DFT results

Task: estimate the DFT (PBEsol) result for GeBi2S2Te2 [I-4m2].
Answer: theoretical density 7.081 g/cm3, mean NN distance 2.804 Å, lattice parameter a 5.907 Å, lattice parameter c 10.89 Å and average Bi-site bond length (6 nearest neighbors) 2.969 Å

Task: estimate the DFT (PBEsol) result for FeCoNi2B2 [Fmm2].
Answer: theoretical density 8.258 g/cm3, mean NN distance 2.105 Å, lattice parameter a 4.160 Å, unit cell dimension b 7.038 Å, lattice parameter c 6.972 Å and average Fe-site bond length (15 nearest neighbors) 2.445 Å

Q: What does DFT (PBEsol) give for barium platinum phosphide (BaPtP) [P213, No. 198]?
A: The theoretical density is 8.693 g/cm3, the mean NN distance is 2.612 Å, the lattice parameter a is 6.524 Å and the average P-site bond length (3 nearest neighbors) is 2.353 Å.
As measured, BaPtP (P213) has a = 6.533 Å (SrSi2-type derivative).

Q: What does DFT (PBE) give for NaI [Fm-3m]?
A: The theoretical density is 3.587 g/cm3, the mean NN distance is 3.261 Å, the lattice parameter a is 6.523 Å and the average I-site bond length (6 nearest neighbors) is 3.261 Å.
Experimentally, it has a density of 3.67 g/cm³ (nominal density) and a = 6.473 Å (fcc, 298 K).

Task: estimate the DFT (PBEsol) result for lithium barium tantalum oxide (Li2BaTa2O7) [I4/mmm, No. 139].
Answer: theoretical density 7.210 g/cm3, mean NN distance 2.045 Å, lattice parameter a 3.981 Å, lattice parameter c 18.16 Å and average Ba-site bond length (12 nearest neighbors) 2.812 Å

Q: What does DFT (PBEsol) give for Hf3SiO8 [C2/m, No. 12]?
A: The theoretical density is 8.606 g/cm3, the mean NN distance is 1.910 Å, the lattice parameter a is 9.183 Å, the unit cell dimension b is 6.182 Å, the lattice parameter c is 4.701 Å and the β angle of the conventional unit cell is 90.25 deg.

Task: estimate the DFT (PBE) result for Co3Pd intermetallic [Imm2, No. 44] (spins alternating (100) planes).
Answer: theoretical density 9.615 g/cm3 and mean NN distance 2.500 Å

Q: What does DFT (PBEsol) give for ordered Mg0.5Cd0.5Se [Pmn21, No. 31]?
A: The theoretical density is 4.505 g/cm3 and the mean NN distance is 2.586 Å.

Task: estimate the PBE+D3(BJ) result for WReSSe3 [P3m1, No. 156].
Answer: theoretical density 9.435 g/cm3, mean NN distance 2.489 Å, lattice parameter a 3.204 Å, lattice parameter c 12.65 Å and average Re-site bond length (6 nearest neighbors) 2.529 Å

Task: estimate the DFT (PBE) result for ordered Mg0.5Cd0.5Al2O4 [F-43m, No. 216].
Answer: theoretical density 4.277 g/cm3, mean NN distance 1.960 Å, lattice parameter a 8.333 Å and average Cd-site bond length (4 nearest neighbors) 2.095 Å

Task: estimate the DFT (PBE) result for Ga2Al2N3As [P3m1, No. 156].
Answer: theoretical density 4.740 g/cm3, mean NN distance 2.014 Å, lattice parameter a 3.321 Å, lattice parameter c 11.38 Å and average As-site bond length (4 nearest neighbors) 2.384 Å

Task: estimate the DFT (PBE) result for rock-salt rubidium iodide [Fm-3m, No. 225].
Answer: theoretical density 3.354 g/cm3, mean NN distance 3.746 Å, lattice parameter a 7.492 Å and average I-site bond length (6 nearest neighbors) 3.746 Å
Experiment gives RbI (Fm-3m) a density of 3.55 g/cm³ (NaCl type) and a = 7.33 Å (rock salt, 298 K).

Task: estimate the DFT (PBEsol) result for ordered In0.5Al0.5P [F-43m, No. 216].
Answer: theoretical density 3.708 g/cm3, mean NN distance 2.419 Å, lattice parameter a 11.34 Å and average P-site bond length (4 nearest neighbors) 2.458 Å

Q: What does r2SCAN meta-GGA give for LaNiO3 [Pm-3m]?
A: The theoretical density is 7.399 g/cm3, the mean NN distance is 2.061 Å, the lattice parameter a is 3.806 Å and the average Ni-site bond length (6 nearest neighbors) is 1.903 Å.
When LaNiO3 (rhombohedral, R-3c) is measured, the density is 7.219 g/cm³.

Q: What does rVV10 give for AlB5P6 [P-62m, No. 189]?
A: The theoretical density is 2.057 g/cm3, the mean NN distance is 1.906 Å, the lattice parameter a is 5.797 Å, the lattice parameter c is 7.401 Å and the P-site bond distance averaged over the first neighbor shell is 1.888 Å.

Task: estimate the DFT (PBEsol) result for barium zirconium tin oxide (Ba2ZrSnO6) [P4/mmm, No. 123].
Answer: theoretical density 6.682 g/cm3, mean NN distance 2.243 Å, lattice parameter a 4.175 Å, lattice parameter c 8.279 Å and average Sn-site bond length (6 nearest neighbors) 2.075 Å